Formula; Case; Theory; Remark; (2+/+) thermodynamic transition level above the valence band edge [eV]; (2+/+) thermodynamic transition level below the conduction band edge [eV]; (+/0) thermodynamic transition level above the valence band edge [eV]; (+/0) thermodynamic transition level below the conduction band edge [eV]
K2NiF4-type Ca2SiO4; interstitial Ca; HSE; further charges may be stable; 5.25; 0.88; 5.74; 0.39